Calculated properties

formula  symmetry  functional  remark  result  measured
CrCoPt2  P4/mmm, #123  DFT (r2SCAN)  -  rigidity modulus 111 GPa; Young's modulus 282 GPa; ν 0.26; ρ 14.9 g/cm3; bulk modulus B 198 GPa; universal elastic anisotropy index 0.40  -
NaGeAsSe3  P21/m, #11  r²SCAN+rVV10  -  energy above the convex hull 96 meV/atom; E_coh per atom 3.18 eV atom⁻¹; ρ 4.68 g/cm3  -
PbBiO2I  I4mm, #107  hybrid DFT (HSE06)  -  computed VBM–CBM gap 2.63 eV  PbBiO2I (I4/mmm): optical gap = 1.92 eV (powder, diffuse reflectance)
La6Bi2Sb3Se  C2/m, #12  r²SCAN+rVV10  -  elastic constant C11 135 GPa; elastic constant C12 18.5 GPa; elastic constant C13 22.4 GPa; elastic constant C22 101 GPa; elastic constant C23 55.9 GPa; elastic constant C33 95.9 GPa  -
La2FePdN  P4/mmm, #123  DFT (r2SCAN)  -  d ln M/d ln V 1.07; bulk modulus B 93.5 GPa  -
chalcopyrite BeSnN2  -  DFT (r2SCAN)  -  electron band mass 0.22 mₑ  -
TaMo5  C2/m, #12  DFT (r2SCAN)  -  elastic constant C11 450 GPa; elastic constant C12 158 GPa; elastic constant C13 178 GPa; elastic constant C22 472 GPa; elastic constant C23 158 GPa; elastic constant C33 452 GPa  -
ZnV2Te2O10  P-1, #2  r²SCAN shifted to the HSE06 gap  -  direct-transition absorption onset at α = 1 × 10⁴ cm⁻¹ 3.31 eV; computed optical absorption onset relative to Eg 0.22 eV; direct-transition absorption onset at α = 10 × 10⁴ cm⁻¹ 3.47 eV; 589 nm absorption coefficient due to k-conserving transitions 0.00 per μm; ideal solar conversion efficiency of a 0.5 micron thick PV cell without phonon-assisted absorption 2.0 %  -
LaMnPt2  R-3m, #166  DFT (r2SCAN)  -  g(EF) 0.36 per eV per atom  -
CaFe2Br8  C2/m, #12  r²SCAN+U+rVV10  -  3d-projected electron count per Fe site in the occupied bands 5.9; occupied Fe 3d band centre relative to the VBM -5.37 eV; 4p-projected electron count per Br site in the occupied bands 5.5; occupied Br 4p band centre relative to the VBM -1.40 eV  -
C2H2BrN3Zn  P21/c, #14  r²SCAN+rVV10  -  electron effective mass at 19° from [101] 2.5 mₑ; electron effective mass along b 3.8 mₑ; electron effective mass at 8° from [10−1] 8.2 mₑ  -
MgScAlS4  Imma, #74  r²SCAN with spin–orbit coupling  -  spin-orbit split-off energy 0.086 eV; spin splitting ΔEVB 0.00 meV; valence-band spin-splitting coefficient α 0.00 eV Å; conduction-band spin splitting Δc 0.00 meV; spin-splitting parameter α of the conduction band 0.00 eV Å  -
Sc6BiAs2Se3  C2/m, #12  DFT (r2SCAN)  metallic, and in good metals electrons carry most of the heat  K/G 1.56; longitudinal sound velocity vL 5.19 km/s; shear-wave speed cs 3.05 km/s; Debye sound velocity vD 3.38 km/s; Debye temperature 362 K; κL,min 0.81 W m⁻¹ K⁻¹  -
CuAlHfS4  Imma, #74  r²SCAN shifted to the HSE06 gap  -  long-wavelength index of refraction 2.87; electronic dielectric constant 8.21; n(589 nm) 3.05; optical birefringence (λ → ∞) 0.188; birefringence value (Δn) at λ = 589 nm 0.103; direct-transition absorption onset at α = 1 × 10⁴ cm⁻¹ 1.16 eV  -
Ba2MgB2S6  C2/m, #12  DFT (r2SCAN)  -  energy above the convex hull 38 meV/atom; E_coh per atom 4.73 eV atom⁻¹; ρ 3.41 g/cm3  -
Ba2NiSn6  P-3m1, #164  DFT (r2SCAN)  -  reflectivity for light of wavelength 450 nm 54 %; reflectivity for light of wavelength 550 nm 52 %; reflectivity for light of wavelength 633 nm 54 %; reflectivity for light of wavelength 650 nm 54 %  -
BaNi3Au2  P6/mmm, #191  DFT (r2SCAN)  -  maximum ρλ over the transport axes 21.9 ×10⁻¹⁶ Ω m²; current spin polarisation P 39 %  -
Y2Fe3B6  Cmmm, #65  DFT (r2SCAN)  -  plasma frequency 2.17 eV; r.m.s. Fermi speed 2.57 ×10⁵ m/s; product of resistivity and mean free path 28.5 ×10⁻¹⁶ Ω m²; ωp,min 2.02 eV; largest intraband plasma frequency 2.26 eV; figure of merit ρλ along the optimal transport axis 27.5 ×10⁻¹⁶ Ω m²  -
L10 MnGa  -  DFT (r2SCAN)  -  elastic constant C11 193 GPa; elastic constant C12 50.6 GPa; elastic constant C13 66.3 GPa; elastic constant C33 156 GPa; elastic constant C44 83.0 GPa; elastic constant C66 65.2 GPa  -
C12H20Cl2N2OPt  P-1, #2  r²SCAN+rVV10  -  energy above the convex hull 163 meV/atom; E_coh per atom 4.45 eV atom⁻¹; ρ 2.25 g/cm3; formation energy with SOC -0.227 eV atom⁻¹  -
Y5Ga2Sb  I4/mcm, #140  DFT (r2SCAN)  -  mean Bader atomic volume of yttrium 19.6 Å3; mean Bader atomic volume of gallium 33.9 Å3; mean Bader atomic volume of antimony 43.8 Å3  -
Cs2LiLaAt6  Fm-3m, #225  r²SCAN+rVV10  -  heat of formation -1.45 eV atom⁻¹  -
Sr2La3CuFe4O15  R-3m, #166  r²SCAN+U  -  zz component of the Sr electric-field-gradient tensor in its principal axis system 0.66 ×10²¹ V/m²; EFG asymmetry (Sr) 0.00; magnitude of the Sr quadrupole coupling constant 4.85 MHz; highest ν_NQR(Sr) 0.808 MHz; zz component of the Cu electric-field-gradient tensor in its principal axis system 0.00 ×10²¹ V/m²  -
Sr2CaMoO6  C2/m  DFT (r2SCAN)  -  dE_g/dP 11.2 meV/GPa; computed dE_g/d ln V -1.40 eV; computed direct-gap volume deformation potential aV -1.79 eV; bulk modulus B 124 GPa  -
Rb2K2CdAs2  R-3m, #166  r²SCAN+rVV10 shifted to the HSE06 gap  -  long-wavelength index of refraction 2.32; electronic dielectric constant 5.38; n(589 nm) 2.89; optical birefringence (λ → ∞) 0.575; birefringence value (Δn) at λ = 589 nm 1.086; direct-transition absorption onset at α = 1 × 10⁴ cm⁻¹ 1.91 eV  -
HfTa3Ni2  Fmm2, #42  DFT (r2SCAN)  -  V/N 15.9 Å³/atom  -
Zr4BN  Imma  DFT (r2SCAN)  -  elastic constant C11 246 GPa; elastic constant C12 42.5 GPa; elastic constant C13 92.1 GPa; elastic constant C22 209 GPa; elastic constant C23 113 GPa; elastic constant C33 176 GPa  -
Rb2TlGe2Cl7  C2/m, #12  r²SCAN+rVV10  -  minimum Ge–Cl interatomic distance 2.42 Å; minimum Rb–Cl interatomic distance 3.21 Å; minimum Tl–Cl interatomic distance 3.59 Å  -
Sr2CaIn2Bi4  C2/m, #12  r²SCAN+rVV10  -  elastic constant C46 1.2 GPa  -
BaIn3Ga  Cmcm  DFT (r2SCAN)  -  average net Bader charge per Ba atom 1.25 e; average net Bader charge per In atom -0.26 e; average net Bader charge per Ga atom -0.48 e  -
MgAlVS4  Imma, #74  DFT (r2SCAN)  -  mean Bader atomic volume of magnesium 6.3 Å3; mean Bader atomic volume of aluminum 4.7 Å3; mean Bader atomic volume of vanadium 10.0 Å3; mean Bader atomic volume of sulfur 28.1 Å3  -
BaCuAuP  P4/nmm  DFT (r2SCAN)  -  g(EF) 0.44 per eV per atom  -